Simulation summary

According to r2SCAN meta-GGA, A15 Ta3Au (space group Pm-3n) (-0.5% axial strain in the [001] direction) has a ρ_calc of 17.42 g/cm^3, a mean NN distance of 2.676 angstrom, a smallest first-neighbour distance of gold of 2.902 angstrom, a maximum distance from Au to its first-shell neighbors of 2.915 angstrom and an average Poisson strain of 0.112 %. According to r2SCAN meta-GGA, Ti3Mo2Zr3C8 (space group P3m1) has an atomic volume of 14.2 Å³/atom. At the HISS+SOC level, MgSc3Cu2 (space group P4/mmm) shows an atomic volume of 19.6 Å³/atom. According to GGA-PBEsol, ordered Ba0.75Sr0.25O (space group Pm-3m) has an average high-frequency dielectric constant of 4.189, a directionally averaged long-wavelength refractive index of 2.047 and a refractive index difference n_e − n_o of 0.000. According to GGA-PBEsol, Ca2SnO4 (space group Pbam) (-3% (001) biaxial strain) has an E_strained − E_unstrained of 19.18 meV/atom and a direction-averaged in-plane stress σ_ip (positive for tension) of -8.133 GPa. At the HSE06 hybrid DFT level, L10 IrMn (+3.6% [110]/[001] shear strain) shows a near-Fermi-level density of states (DOS, window half-width ≈ 0.4 eV) of 0.780 states/eV per atom, a largest single-site spin moment (m_max) of 4.181 Bohr magnetons, an E_strained − E_unstrained of 6.721 meV/atom and a shearing stress (τ) of 4.132 GPa. At the HSE06 hybrid DFT level, MgSc2O (space group R-3m) shows a C13 of 33.52 GPa, a C33 of 162.0 GPa, a C44 of 35.46 GPa, a Voigt-Reuss-Hill Poisson ratio ν_VRH of 0.258, a longitudinal acoustic velocity (polycrystalline average) of 6.801 km/s and a polycrystalline shear wave velocity of 3.885 km/s. According to PET-OMat-S (machine-learned potential), CaPdCu (space group Imma) has a lowest zone-center optical phonon frequency (negative if imaginary) of 95.37 cm⁻¹. At the r2SCAN meta-GGA level, Ga2Al2As3Sb (space group C2) (-2% (001) biaxial strain) (remark: without LO-TO splitting) shows a highest-frequency Γ mode without LO–TO splitting of 367 cm⁻¹. At the HSE06 hybrid DFT level, Ge3C (space group P-3m1) (remark: without LO-TO splitting) shows a highest-frequency Γ mode without LO–TO splitting of 664 cm⁻¹. According to r2SCAN meta-GGA, Al4Se3Po2 (space group C2/m) has a ρ_calc of 5.909 g/cm^3, a mean NN distance of 2.647 angstrom, a cell length a of 12.83 angstrom, a length of lattice vector b of 3.915 angstrom, a c lattice constant of 9.656 angstrom and a β (conventional cell) of 117.9 degrees. According to MACE-MPA-0 (machine-learned potential), HfTaNi4Si4 (space group Cmmm) has a polycrystalline shear wave velocity of 2.869 km/s and a Debye temperature from elastic constants of 404.1 K. According to r2SCAN meta-GGA, CuAgB2S2Se2 (space group C2) (-0.8% biaxial strain in the (010) plane) has a cell length a of 7.514 angstrom, a length of lattice vector b of 9.252 angstrom, a c lattice constant of 5.184 angstrom, a ρ_calc of 5.241 g/cm^3, a mean NN distance of 2.095 angstrom and a smallest first-neighbour distance of boron of 1.933 angstrom. According to MACE-MPA-0+D3(BJ) (machine-learned potential), HfSn2S6 (space group R-3) has an atomic volume of 22.1 Å³/atom. At the HSE06 hybrid DFT level, InGaAlN3 (space group P6_3mc) shows a computed bandgap energy of 2.10 eV. According to SevenNet-l3i5+D3(BJ) (machine-learned potential), GaAsSiS (space group P3m1) (remark: without LO-TO splitting) has a highest-frequency Γ mode without LO–TO splitting of 384 cm⁻¹.